First-principles data

According to HSE06+D3, zinc monoiodide (P63/mmc) has a net spin moment of 0.00 Bohr magnetons per atom. At the r²SCAN level, vanadium(II) fluoride (Pa-3) (temperature: 300) shows a Γ_4ph/Γ_total of heat-carrying phonons at room temperature (r2SCAN, BTE) of 7.0 % and a r2SCAN BTE mean free path Λ50 at 50% thermal conductivity accumulation at room temperature of 25.0 nm. According to r2SCAN+D4, GeSi2Sb (R-3m) has a rigidity modulus of 26 GPa and an elastic modulus (E) of 63 GPa. At the HSE06 level, AlSiS3 (P-31m) shows a calculated minimum direct band gap of 3.24 eV. At the r²SCAN level, BaMgTe2O6 (Cmcm) shows a ΔHf of -2.00 eV atom⁻¹. According to HSE06, SrCeHf2O7 (Imma) has a calculated energy band gap of 2.74 eV. According to HSE06, YZr2Co3Sb2Te (P3m1) has a calculated minimum direct band gap of 1.69 eV. At the r²SCAN level, MgAl4 (I4/mmm) shows a rigidity modulus of 36 GPa and an elastic modulus (E) of 93 GPa. According to r2SCAN+rVV10, ZnBe3Se4 (P3m1) has a density ρ of 4.61 g/cc, a ΔE vs. competing phases of 38 meV per atom and a cohesive energy (E_coh) of 3.89 eV atom⁻¹. At the r²SCAN level, BaSrSi (Pnma) shows a rigidity modulus of 17 GPa and an elastic modulus (E) of 42 GPa. According to r²SCAN, NaLaZn2O4 (P21/c) has a bulk modulus B0 of 93 GPa. According to HSE06, BeZnC (F-43m) has a min[E_CB2(k) − E_CB1(k)] for k near the CBM (HSE06, up to 5 eV) of 2.38 eV.